First-principles data

GLLB-SC run on zinc-blende AlAs [F-43m], -0.5% biaxial strain in the (001) plane (remark: doubtful) finished: mean electron effective mass = 0.33 m_e; vs measured: unstrained AlAs (F-43m): electron mass 0.71 m_e (density-of-states, X minimum)